RbICl (I4/mmm) (gap: HSE06, wavelength: 589, thickness: 500) was studied in r2SCAN+rVV10 with independent particles and HSE06's gap, where its electronic permittivity by independent particles equals 3.73.
AgBaLuSe3 (Cmcm) was studied in r2SCAN+rVV10, where its density equals 6.99 g/cm³, its energy above competing phases equals -7 meV/atom and its cohesive energy equals 4.77 eV/atom.